Be1 O1 (space group P4_2/mnm), +4.5% uniaxial strain along [100] by r2SCAN+D3(BJ) => calculated lowest direct band-gap energy E_dir 7.974 eV [experimental value: unstrained Be1 O1 (P63mc): band gap 10.6 eV]
As2 Ga3 P1 (space group P3m1), +1% uniaxial strain along [0001] by hybrid DFT (HSE06) => calculated lowest direct band-gap energy E_dir 1.644 eV
C1 Ga4 N2 O1 (space group I-42m) by hybrid DFT (HSE06) => calculated lowest direct band-gap energy E_dir 2.865 eV
ordered In0.25Al0.75P0.25As0.75 (space group Pmm2), -3% uniaxial strain along [010] by r2SCAN+D3(BJ)-ATM => calculated lowest direct band-gap energy E_dir 1.471 eV
PSF3 (space group Pmn21), at 0.5 GPa by HSE06+D3 => calculated lowest direct band-gap energy E_dir 6.162 eV
antiperovskite Sr3PbO (space group Pm-3m) by hybrid DFT (HSE06) => calculated lowest direct band-gap energy E_dir 0.168 eV
Al1 Cu1 Se4 Sn1 (space group I-4) by DD-RSH-CAM => calculated lowest direct band-gap energy E_dir 2.131 eV
ordered Hf0.5Zr0.5GeO4 (space group I-4m2), +0.8% biaxial strain in the (100) plane by hybrid DFT (HSE06) => calculated lowest direct band-gap energy E_dir 6.182 eV